Computed values

PdRhWV [No. 47]; HSE12; transverse elastic wave velocity in the polycrystal: 3.300 km/s; Debye temperature from elastic constants: 454.6 K
ordered Mg0.5Cd0.25Zn0.25Se0.5S0.5 [No. 38]; MACE-MPA-0 (machine-learned potential); transverse elastic wave velocity in the polycrystal: 2.212 km/s; Debye temperature from elastic constants: 252.6 K
AlGaTaTi [No. 47]; PBEsol; transverse elastic wave velocity in the polycrystal: 2.837 km/s; Debye temperature from elastic constants: 376.8 K
Mn2GeSe4 [Cmmm]; PBEsol (remark: not the ground state); transverse elastic wave velocity in the polycrystal: 2.328 km/s; Debye temperature from elastic constants: 283.7 K
InGaAlPTe3 [Cm]; PET-OMat-S (machine-learned potential); transverse elastic wave velocity in the polycrystal: 1.997 km/s; Debye temperature from elastic constants: 211.6 K
KCd2InSe2S2 [Fmm2]; PBEsol; transverse elastic wave velocity in the polycrystal: 1.429 km/s; Debye temperature from elastic constants: 157.4 K
BiCaTe3 [No. 12]; PBEsol; transverse elastic wave velocity in the polycrystal: 0.984 km/s; Debye temperature from elastic constants: 97.60 K
Ti3YB8 [No. 191]; r2SCAN; transverse elastic wave velocity in the polycrystal: 6.987 km/s; Debye temperature from elastic constants: 1078 K
In2CaTe4 [No. 66]; PBEsol; transverse elastic wave velocity in the polycrystal: 1.578 km/s; Debye temperature from elastic constants: 163.5 K
CoGe4 [No. 68]; PBEsol; transverse elastic wave velocity in the polycrystal: 2.807 km/s; Debye temperature from elastic constants: 369.3 K
Yb3LuCo8 [P-4m2]; MACE-MPA-0 (machine-learned potential); transverse elastic wave velocity in the polycrystal: 1.607 km/s; Debye temperature from elastic constants: 219.1 K
ordered In0.2Ga0.8N [No. 160]; PBEsol; transverse elastic wave velocity in the polycrystal: 3.732 km/s; Debye temperature from elastic constants: 538.5 K
Sn2CaK2S4 [No. 12]; r2SCAN; transverse elastic wave velocity in the polycrystal: 1.971 km/s; Debye temperature from elastic constants: 207.7 K
ZnHg3SSeTe2 [Cm]; PBEsol; transverse elastic wave velocity in the polycrystal: 1.469 km/s; Debye temperature from elastic constants: 160.4 K
SnSrS2 [No. 11]; PBEsol; transverse elastic wave velocity in the polycrystal: 2.356 km/s; Debye temperature from elastic constants: 265.0 K
magnesium tungstate [No. 63]; PBEsol; transverse elastic wave velocity in the polycrystal: 2.691 km/s; Debye temperature from elastic constants: 374.9 K
aluminum arsenate [No. 65]; PBEsol; transverse elastic wave velocity in the polycrystal: 5.319 km/s; Debye temperature from elastic constants: 838.5 K
Tl2H2TeSe [No. 2]; SevenNet-l3i5+D3(BJ) (machine-learned potential); transverse elastic wave velocity in the polycrystal: 0.692 km/s; Debye temperature from elastic constants: 77.49 K
In4BSb5 [Imm2]; PBEsol; transverse elastic wave velocity in the polycrystal: 2.030 km/s; Debye temperature from elastic constants: 215.5 K
AgYSeS [No. 8]; PET-OMAD-S (machine-learned potential); transverse elastic wave velocity in the polycrystal: 1.916 km/s; Debye temperature from elastic constants: 222.5 K
ordered Ba0.25Sr0.5Ca0.25Te [No. 10]; PBEsol; transverse elastic wave velocity in the polycrystal: 2.066 km/s; Debye temperature from elastic constants: 206.2 K
Sr4ZrPb3O12 [P-1]; SevenNet-0 (machine-learned potential); transverse elastic wave velocity in the polycrystal: 2.752 km/s; Debye temperature from elastic constants: 370.3 K
Mn3CoMgO8 [No. 186]; r2SCAN (remark: not the ground state); transverse elastic wave velocity in the polycrystal: 4.024 km/s; Debye temperature from elastic constants: 618.9 K
LaSrBa2O4 [No. 12]; MACE-MPA-0 (machine-learned potential); transverse elastic wave velocity in the polycrystal: 2.633 km/s; Debye temperature from elastic constants: 321.1 K